{"formula": "the second transition state in the aqueous cleavage of the Si-F bond of Si(OH)3-F by HO2⁻ (keeping its O-O bond)", "case": "3 further explicit waters, etchant at 1 mol/L, associative path; at this point: Si-F breaks", "xc": "ωB97M-V/SMD//B3LYP-D4", "Si-F Wiberg bond order (bond to the leaving group)": 0.20, "intrinsic atomic orbital charge on the central Si [e]": 1.90, "intrinsic atomic orbital charge on the leaving F [e]": -0.67}